Simulation summary

We ran DFT (LDA) on perovskite CaTiO3 with 1 Zn and 2 Nb both substituting for Ti per 8 formula units (most stable configuration found, fully relaxed, P1 symmetry, pseudocubic a ≤ b ≤ c) (remark: the same calculation in PBEsol on the r2SCAN+rVV10 structure missed its lab check) and found that its clamped-ion permittivity ε∞,a is 5.85, its high-frequency relative permittivity ε∞ in the b direction is 5.87 and its c-axis electronic dielectric constant is 5.77.
When perovskite KTaO3 with 2 Nb for Ta in 8 formula units (one quasi-random cell, stress-free, space group Cm, pseudocubic axes a ≤ b ≤ c) is calculated with DFT-PBEsol (remark: the same calculation in PBEsol on the r2SCAN+rVV10 structure missed its lab check), the clamped-ion permittivity ε∞,a is 5.58, the high-frequency relative permittivity ε∞ in the b direction is 5.58 and the c-axis electronic dielectric constant is 5.49.
We ran PBEsol on r2SCAN+rVV10 geometries on anatase TiO2 with 1 B for Ti and 1 interstitial H in 16 formula units (lowest arrangement found, stress-free, space group P1, the ideal anatase cell's axes a ≤ b) (remark: this method missed its lab check) and found that its clamped-ion permittivity ε∞,a is 6.59, its high-frequency relative permittivity ε∞ in the b direction is 6.45 and its c-axis electronic dielectric constant is 5.94.
We ran DFT-PBEsol on the 8-formula-unit BaTiO3 perovskite supercell with 1 Na substituted for Ba and 1 F for O (most stable configuration found, fully relaxed, P1 symmetry, pseudocubic a ≤ b ≤ c) (remark: the same calculation in PBEsol on the r2SCAN+rVV10 structure missed its lab check; functionals give different space groups) and found that its clamped-ion permittivity ε∞,a is 6.16, its high-frequency relative permittivity ε∞ in the b direction is 5.84 and its c-axis electronic dielectric constant is 5.46.
We ran DFT (LDA) on perovskite BaTiO3 with 6 Ba replaced by Pb in a supercell of 8 formula units (unstressed P4mm structure, one quasi-random configuration, a ≤ b ≤ c in pseudocubic notation) (remark: the same calculation in PBEsol on the r2SCAN+rVV10 structure missed its lab check) and found that its clamped-ion permittivity ε∞,a is 7.35, its high-frequency relative permittivity ε∞ in the b direction is 7.35 and its c-axis electronic dielectric constant is 6.80.
We ran DFT-PBEsol on rutile TiO2 with 4 Ti replaced by P, plus 1 Ti vacancy, per 16 formula units (most stable of the configurations tested, unstressed P1 structure, axes as in ideal rutile with a ≤ b) (remark: the same calculation in PBEsol on the r2SCAN+rVV10 structure missed its lab check; the rutile cell can't hold a distortion that may lower it) and found that its clamped-ion permittivity ε∞,a is 4.89, its high-frequency relative permittivity ε∞ in the b direction is 4.95 and its c-axis electronic dielectric constant is 5.56.
We ran DFT (LDA) on rocksalt MgO with 2 Li_Mg and 2 F_O per 16 f.u. (lowest arrangement found, stress-free, space group Fmmm, pseudocubic axes a ≤ b ≤ c) (remark: the same calculation in PBEsol on the r2SCAN+rVV10 structure missed its lab check) and found that its clamped-ion permittivity ε∞,a is 2.98, its high-frequency relative permittivity ε∞ in the b direction is 2.98 and its c-axis electronic dielectric constant is 2.98.
When perovskite-phase BaZrO3 with 2 gadolinium substituted for barium and 1 barium vacancy for every 8 formula units (most favourable arrangement found, vanishing stress tensor, Pmm2, pseudocubic setting with a ≤ b ≤ c) is calculated with DFT-PBEsol (remark: the same calculation in PBEsol on the r2SCAN+rVV10 structure missed its lab check), the clamped-ion permittivity ε∞,a is 4.78, the high-frequency relative permittivity ε∞ in the b direction is 4.89 and the c-axis electronic dielectric constant is 4.87.
We ran DFT-PBEsol on anatase TiO2 with 4 P for Ti and 1 Ti vacancy in 12 formula units (lowest arrangement found, stress-free, space group P1, the ideal anatase cell's axes a ≤ b) (remark: the same calculation in PBEsol on the r2SCAN+rVV10 structure missed its lab check; the anatase cell is partly reconstructed) and found that its clamped-ion permittivity ε∞,a is 4.79, its high-frequency relative permittivity ε∞ in the b direction is 4.77 and its c-axis electronic dielectric constant is 4.54.
We ran DFT (LDA) on TiO2:In (rutile, 2 In_Ti + 1 V_O in 24 f.u.) (most stable of the configurations tested, unstressed P1 structure, axes as in ideal rutile with a ≤ b) (remark: the same calculation in PBEsol on the r2SCAN+rVV10 structure missed its lab check; the rutile cell can't hold a distortion that may lower it) and found that its clamped-ion permittivity ε∞,a is 6.71, its high-frequency relative permittivity ε∞ in the b direction is 6.74 and its c-axis electronic dielectric constant is 7.90.
We ran DFT (LDA) on perovskite CaTiO3 with 1 In and 1 Ta both substituting for Ti per 8 formula units (most stable configuration found, fully relaxed, P1 symmetry, pseudocubic a ≤ b ≤ c) (remark: the same calculation in PBEsol on the r2SCAN+rVV10 structure missed its lab check) and found that its clamped-ion permittivity ε∞,a is 5.72, its high-frequency relative permittivity ε∞ in the b direction is 5.72 and its c-axis electronic dielectric constant is 5.70.
We ran DFT-PBEsol on perovskite SrTiO3 with 4 Sr replaced by Ba in a supercell of 8 formula units (one quasi-random cell, (111) film clamped to the lattice of SrRuO3, space group Cc, pseudocubic axes a ≤ b ≤ c) (remark: the same calculation in PBEsol on the r2SCAN+rVV10 structure missed its lab check; for one orientation of the dopants) and found that its clamped-ion permittivity ε∞,a is 6.21, its high-frequency relative permittivity ε∞ in the b direction is 6.21 and its c-axis electronic dielectric constant is 6.22.
We ran PBEsol on r2SCAN+rVV10 geometries on SrHfO3 (perovskite, 8 f.u.) with In-for-Hf substitution (×2) and O vacancy (×1) (lowest in energy of the configurations tested, no applied stress, space group Pm, referred to pseudocubic axes a ≤ b ≤ c) (remark: this method missed its lab check) and found that its clamped-ion permittivity ε∞,a is 4.29, its high-frequency relative permittivity ε∞ in the b direction is 4.50 and its c-axis electronic dielectric constant is 4.50.
When perovskite CaTiO3 with 1 Ga and 1 Ta both substituting for Ti per 8 formula units (most stable configuration found, fully relaxed, P1 symmetry, pseudocubic a ≤ b ≤ c) is calculated with PBEsol on r2SCAN+rVV10 geometries (remark: this method missed its lab check), the clamped-ion permittivity ε∞,a is 5.75, the high-frequency relative permittivity ε∞ in the b direction is 5.82 and the c-axis electronic dielectric constant is 5.73.
We ran DFT-PBEsol on a (110)-stacked superlattice of perovskite-structured BaTiO3 and BaSnO3 (2 and 2 cation planes in turn, stress-free, space group Pma2, pseudocubic axes a ≤ b) (remark: the same calculation in PBEsol on the r2SCAN+rVV10 structure missed its lab check) and found that its clamped-ion permittivity ε∞,a is 5.37, its high-frequency relative permittivity ε∞ in the b direction is 5.37 and its c-axis electronic dielectric constant is 5.05.
When anatase TiO2 with 1 Sc for Ti and 1 Cl for O in 16 formula units (lowest arrangement found, stress-free, space group Pm, the ideal anatase cell's axes a ≤ b) is calculated with DFT-PBEsol (remark: the same calculation in PBEsol on the r2SCAN+rVV10 structure missed its lab check), the clamped-ion permittivity ε∞,a is 6.61, the high-frequency relative permittivity ε∞ in the b direction is 6.51 and the c-axis electronic dielectric constant is 6.14.
When Ruddlesden-Popper Ba4Zr3O10 ((001) film at 0% biaxial strain, space group I4/mmm, the ideal Ruddlesden-Popper cell's axes a ≤ b) is calculated with PBEsol on r2SCAN+rVV10 geometries (remark: this method missed its lab check), the clamped-ion permittivity ε∞,a is 4.74, the high-frequency relative permittivity ε∞ in the b direction is 4.74 and the c-axis electronic dielectric constant is 4.78.
We ran DFT (LDA) on the 8-formula-unit CaTiO3 perovskite supercell with 1 Bi substituted for Ca and 1 Sc for Ti (SQS, no configurational averaging, zero stress, space group: P1, pseudocubic axes: a ≤ b ≤ c) (remark: the same calculation in PBEsol on the r2SCAN+rVV10 structure missed its lab check) and found that its clamped-ion permittivity ε∞,a is 6.22, its high-frequency relative permittivity ε∞ in the b direction is 6.27 and its c-axis electronic dielectric constant is 6.16.
We ran PBEsol on r2SCAN+rVV10 geometries on LaLuO3 perovskite ((110) film, biaxial ε∥ = +2%, SG Pnma, pc axes a ≤ b) (remark: this method missed its lab check) and found that its clamped-ion permittivity ε∞,a is 4.69, its high-frequency relative permittivity ε∞ in the b direction is 4.69 and its c-axis electronic dielectric constant is 4.51.
When an anatase-based superlattice with TiO2 and ZrO2 layers parallel to the (100) plane (alternating 3 and 1 cation layers, stress-free, SG P21/m, directions along the undistorted anatase axes) is calculated with DFT-PBEsol (remark: the same calculation in PBEsol on the r2SCAN+rVV10 structure missed its lab check), the clamped-ion permittivity ε∞,a is 6.22, the high-frequency relative permittivity ε∞ in the b direction is 6.11 and the c-axis electronic dielectric constant is 5.70.
We ran DFT (LDA) on NaTaO3 perovskite (biaxially strained (111) film, ε = -2%, space group P21/c, pseudo-cubic frame with a ≤ b ≤ c) (remark: the same calculation in PBEsol on the r2SCAN+rVV10 structure missed its lab check) and found that its clamped-ion permittivity ε∞,a is 5.30, its high-frequency relative permittivity ε∞ in the b direction is 5.29 and its c-axis electronic dielectric constant is 5.29.
We ran PBEsol on r2SCAN+rVV10 geometries on NaCl-type MgO supercell (16 f.u.) with 2 Al substituting for Mg and 1 Mg vacancy (stress-free I4/mmm structure, most stable ordering found, pseudocubic frame with a ≤ b ≤ c) (remark: this method missed its lab check) and found that its clamped-ion permittivity ε∞,a is 3.14, its high-frequency relative permittivity ε∞ in the b direction is 3.12 and its c-axis electronic dielectric constant is 3.12.
When PbTiO3 perovskite (epitaxial (110) film, +2% in-plane biaxial strain, P1 symmetry, axes apc ≤ bpc) is calculated with DFT-PBEsol (remark: the same calculation in PBEsol on the r2SCAN+rVV10 structure missed its lab check), the clamped-ion permittivity ε∞,a is 7.24, the high-frequency relative permittivity ε∞ in the b direction is 6.76 and the c-axis electronic dielectric constant is 6.89.
We ran PBEsol on r2SCAN+rVV10 geometries on the 8-formula-unit SrTiO3 perovskite supercell with 4 Nd substituted for Sr and 4 Al for Ti (disorder modeled by one SQS, zero external stress, Cc space group, a ≤ b ≤ c in pseudocubic notation) (remark: this method missed its lab check) and found that its clamped-ion permittivity ε∞,a is 5.19, its high-frequency relative permittivity ε∞ in the b direction is 5.32 and its c-axis electronic dielectric constant is 5.32.